formula; symmetry; case; method; remark; result
gas-phase reaction BiH2(iPr) → BiH3 + propene; -; -; ωB97M(2)//ωB97M-V; not checked against measurements; one-step enthalpic barrier at 298 K 225.0 kJ mol⁻¹
wurtzite-structure GaN containing 8.33 at.% zinc and 8.33 at.% tin relative to total cations; -; stress-free, one quasi-random Ga40Zn4Sn4N48 cell; hybrid DFT (HSE06); not checked against measurements; kt² 2.1 %
interstitial carbon in the asymmetric (5̄ 3̄ 4)/(3̄ 2 1) boundary with 31° misorientation in θ-phase CuAl₂; -; site ranked 1 of 95 from the most stable by a learned potential, 0.91 solute atoms per nm²; DFT-PBEsol; not checked against measurements; segregation energy ΔE_seg from the energetically preferred site in bulk CuAl₂ (negative = attractive) -0.75 eV
the reaction CH3CC* → CH2CC* + H* on W(110); -; -; harmonic transition-state theory on optB88-vdW//rev-vdW-DF2; the same calculation in rev-vdW-DF2 missed its lab check on barriers; "log10 of the forward rate constant in s⁻¹ at 200 °C 5.7; log10 of the forward rate constant in s⁻¹ at 300 °C 6.9; log10 of the forward rate constant in s⁻¹ at 400 °C 7.8; log10 of the reverse rate constant in s⁻¹ at 300 °C, per site at unit coverages 7.6"
amorphous multicomponent oxide with In, Ga and Zn cations in a mole ratio of 1:1:4; -; "O atom (bonded to 2 In and 1 Zn; 3.05 Å from the defect) at an O vacancy holding two H (charge 0; as two H on metals; the missing O was bonded to 1 In and 3 Zn; nearest metals Zn at 1.9 Å, Zn at 2.1 Å, Zn at 2.3 Å, In at 2.6 Å and Zn at 3.1 Å)"; DFT (r2SCAN); "such values missed their lab check; a learned potential made the glass"; "¹⁷O quadrupolar coupling constant C_Q 5.34 MHz; ηQ 0.80"
fluorinated (1̄11)-oriented surface of monoclinic-phase HfO₂ with fluorine at 18.3 atoms per square nanometre; -; one impact of a neutral 5 eV Cl atom, incident along the normal, on a line that passes 1.14 Å from F 1.0 Å above the top and 1.30 Å from Hf 0.5 Å below the top, slab at 0 K, depths below the host's highest atom, negative above it; r2SCAN molecular dynamics; one trajectory, not a mean; "projectile depth position (t = 93.8 fs) -1.32 angstrom; projectile depth position (t = 129.8 fs) -1.64 angstrom; projectile depth position (t = 171.8 fs) -2.05 angstrom; projectile depth position (t = 213.8 fs) -2.61 angstrom; projectile depth position (t = 255.8 fs) -3.21 angstrom; projectile depth position (t = 294.8 fs) -3.80 angstrom"
reaction H2O* + O* → 2 OH* on Si-terminated tetragonal MoSi2(112); -; -; rev-vdW-DF2; -; "O–H distance in the transition state, breaking bond 1.16 angstrom; transition-state H–O distance for the bond being formed 1.31 angstrom; magnitude of the TS imaginary frequency with the slab atoms held fixed 476 cm^-1; Bader charge on the adsorbate in the transition state (net) -1.67 e"
gaseous NI2⁺; -; triplet, cation of: nitrogen diiodide; ωB97X-D3(BJ); a ground state's spin is unsure; ZPE 0.084 eV
decomposition of surface-bound SiHCl₃ to surface-bound SiCl₃ and hydrogen adatom on Co(0001); -; -; harmonic transition-state theory on RPBE//rev-vdW-DF2; "the path may rise further; it probably has a faster way to split; only an estimate, as no saddle converged; further bonds break past the saddle"; "log10 of the reverse rate constant in s⁻¹ at 300 °C, per site at unit coverages -5.4; log10 of the reactive uptake coefficient per gas-surface collision at T = 300 °C -16.0"
a-Ga-Zn-O (cation ratio Ga:Zn = 2:1); -; "Ga atom (bonded to 4 O; 2.39 Å from the defect) at an O vacancy holding one H (charge -1; as H on metal; the missing O was bonded to 3 Ga; nearest metals Ga at 1.8 Å, Ga at 2.4 Å, Ga at 2.5 Å, Ga at 2.6 Å and Zn at 3.0 Å)"; LAK on r2SCAN geometries; "such values missed their lab check; a learned potential made the glass; metals trap two of the electrons, and in HSE06 such forms are almost never as stable as charge +1; the sign means little, as η is near 1"; ⁷¹Ga quadrupole coupling constant (C_Q) 11.5 MHz
ZrCp2Cl2 adsorbed on bare Cu(111); -; coverage 1.14 per nm², intact; rev-vdW-DF2; -; d_min(Cl_ads-Cu_surf) 2.50 angstrom
a-Ga-Zn-O (cation ratio Ga:Zn = 1:1); -; "O atom (bonded to 1 Ga and 2 Zn; 3.12 Å from the defect) at an O vacancy holding two H (charge 0; as two H on metals; the missing O was bonded to 2 Ga and 1 Zn; nearest metals Ga at 1.8 Å, Zn at 1.9 Å, Ga at 2.2 Å, Zn at 3.2 Å and Ga at 3.2 Å)"; LAK on r2SCAN geometries; "such values missed their lab check; a learned potential made the glass"; ¹⁷O quadrupolar coupling constant C_Q 4.90 MHz
Ag; Fm3̄m; unsupported 3.08-nm-thick nanosheet with (100) faces, made, 15 atomic layers; RPBE on rescaled r2SCAN geometries; this method missed its lab check on elements' work functions; work function 4.02 eV
interstitial H in a stack of monoclinic HfO2(010) between Mo(110) electrodes with 5.6 more O per nm²; -; 3.3 Å inside the electrode from interface 1, 9.4×10¹³ per cm²; DFT-PBEsol; one site in one model; hydrogen Bader charge -0.49 e
the reaction SiHN(CH3)2* → SiN(CH3)2* + H* on Si-terminated IrSi(011) (axes b < a < c); -; -; harmonic transition-state theory on rev-vdW-DF2; "this method missed its lab check on barriers; the saddle has no imaginary mode on a rigid slab"; "log10 of the forward rate constant in s⁻¹ at 200 °C 3.4; log10 of the forward rate constant in s⁻¹ at 300 °C 5.3; log10 of the forward rate constant in s⁻¹ at 400 °C 6.6; log10 of the reverse rate constant in s⁻¹ at 300 °C, per site at unit coverages 8.1"
gas-phase reaction MoH2Cp2 + SiF(OSiH3)3 → MoHCp2F + SiH(OSiH3)3; -; "second reactant: a molecular model of a fluoride; surface modeled: silica"; ωB97M-V//ωB97X-D3(BJ); -; "Eckart tunneling coefficient of the highest-lying transition state at 100 °C 1; Eckart tunneling coefficient of the highest-lying transition state at 200 °C 1; Eckart tunneling coefficient of the highest-lying transition state at 300 °C 1; Eckart tunneling coefficient of the highest-lying transition state at 400 °C 1"
adsorbate-free Rh (111) facet; -; "surface Rh atom (bonded to 9 Rh, and to C and Al of the adsorbate; 0.2 Å above the adsorbate-free surface's top heavy atom; one of 2 alike) beside intact adsorbed AlMe3, coverage 1.01 per nm²"; r2SCAN ΔSCF on r2SCAN+rVV10 geometries; its lab check passed, but had no case like this; "Rh 3d5/2 binding energy (referenced to the Fermi level, calibrated to one measured line) 307.21 eV; Rh 3d5/2 chemical shift referenced to the substrate's own Rh 3d5/2 line -0.01 eV; ΔBE_initial(Rh 3d5/2) vs. substrate peak -0.30 eV; final-state contribution to the Rh 3d5/2 core-level shift relative to the substrate peak 0.29 eV"
NH_S defect in free-standing single-layer 2H-MoS₂; -; -; hybrid DFT (HSE06); "a lower bound, as the guest's own compounds aren't counted; not checked against measurements"; "neutral formation energy, Mo-rich, with N from N₂ gas and H from H₂ gas -1.18 eV; neutral formation energy, S-rich, with N from N₂ gas and H from H₂ gas 0.28 eV"
aqueous cleavage of the Si-N bond of SiCl(OH)2-NHSiH3 (a cluster model of nitride with leftover Cl) by OH⁻; -; 3 further explicit waters, etchant at 1 mol/L, associative path; PBE0-D3(BJ)/SMD//B3LYP-D4; "this method missed its lab check; a lower path may exist; ωB97M-V's Si-N barriers are far below those from measured etch rates"; "Gibbs free energy barrier at 25 °C (largest rise from the reactants or any preceding minimum) 66.9 kJ mol⁻¹; log10 of the Eyring rate constant per bond (s⁻¹) at 25 °C and 1 M etchant 1.1"
Pca21-phase ZrO₂ in which Si fills adjacent cation planes normal to a in turn, on 12.5% of the cation sites; -; stress-free, Zr28Si4O64 cell, single domain, axis 1 the long one and 3 along the polarization as counted from fluorite; DFT (r2SCAN); not checked against measurements; "31 component of the piezoelectric strain tensor d -0.7 pm/V; 32 component of the piezoelectric strain tensor d -3.1 pm/V; 15 component of the piezoelectric strain tensor d -1.1 pm/V; 24 component of the piezoelectric strain tensor d 12.7 pm/V"
reaction Ru(EtCp)(dmpd)* → Ru(dmpd)* + (EtCp)* on Ru(0001) precovered with 3.8 NH per nm²; -; 1.59 nm² cell, dmpd: 2,4-dimethylpentadienyl; optB88-vdW//rev-vdW-DF2; "the same calculation in rev-vdW-DF2 missed its lab check on clean surfaces' barriers; any barrier to entering the layer is left out; the saddle is mainly another motion than the bond's breaking"; transition-state energy relative to the gas-phase reactant 0.22 eV
the gas-phase dissociative ionization e⁻ + WF6 → WF5 + F⁺ + 2 e⁻; -; -; B2GP-PLYP-D3(BJ)//ωB97X-D3(BJ); not checked against measurements; thermodynamic threshold (T = 0 K) 22.43 eV
gas-phase dissociation AuCl(CNMe) → Au(CNMe) + Cl; -; CNMe: methyl isocyanide; r2SCAN-D4//ωB97X-D3(BJ); not checked against measurements; bond dissociation energy (BDE) at 0 K 4.84 eV
parallel bilayer of boron phosphide on WS2 in AbA Bc stacking; -; sites lettered from the bottom, anions in capitals, strained to a common lattice; DFT (LDA); not checked against measurements; "interlayer distance between facing atomic planes 3.196 angstrom; potential step (top vacuum minus bottom vacuum) 193.6 mV; wavenumber of the rigid-layer shear mode 30.8 cm^-1; wavenumber of the rigid-layer breathing mode 57.3 cm^-1"